crystal	space group	theory	result
La2AlO4	P-1, triclinic	r2SCAN	ΔHf -3.4 eV atom⁻¹
Al7Te10	R32	r²SCAN+rVV10	cell volume per atom 32 Å³ per atom
Ga2HfO3	P21/c, monoclinic	r2SCAN	density 7.51 g/cc; E_hull (compound itself excluded from the hull) 39 meV atom⁻¹; E_coh 5.88 eV atom⁻¹; N(EF) 0.05 per eV per atom
SrTi3Ag5	Pmma, orthorhombic	r2SCAN	density 7.04 g/cc; E_hull (compound itself excluded from the hull) 30 meV atom⁻¹; E_coh 3.46 eV atom⁻¹; N(EF) 0.38 per eV per atom
MgCr2C	P63/mmc, hexagonal	r2SCAN	density 4.36 g/cc; E_hull (compound itself excluded from the hull) 107 meV atom⁻¹; E_coh 3.97 eV atom⁻¹; N(EF) 0.27 per eV per atom
Zr4V3CrAs4 (20-1) surface	P21/m, monoclinic	r2SCAN	vacuum work function 3.6 eV
Li2RuNbO6	R-3, rhombohedral	r2SCAN	maximum hopping amplitude t_max of the frontier d bands 0.327 eV; spread in frontier d-orbital energies εd 0.13 eV; energy width W of the d bands nearest the Fermi level 1.90 eV; dimensionality of the network of ions linked by large transfer integrals 2
SnIr2O7	Pm, monoclinic	r²SCAN+rVV10	ΔHf -1.1 eV atom⁻¹